Calculations on In3IrSc12 in P4/mmm with r2SCAN yield an average Bader charge of Sc of 0.94 e, an average Bader charge of Ir of -3.53 e and an average Bader charge of In of -2.38 e.
Calculations on ZrCa2S4 in Pbam with r2SCAN yield an average Bader charge of Ca of 1.53 e, an average Bader charge of Zr of 2.25 e and an average Bader charge of S of -1.33 e.
With r2SCAN, we obtain for SrYAgSn in F-43m an average Bader charge of Sr of 1.29 e, an average Bader charge of Y of 1.56 e, an average Bader charge of Ag of -1.09 e and an average Bader charge of Sn of -1.77 e.
With r2SCAN, we obtain for VNiGe in P21/m an average Bader charge of V of 1.08 e, an average Bader charge of Ni of -0.41 e and an average Bader charge of Ge of -0.68 e.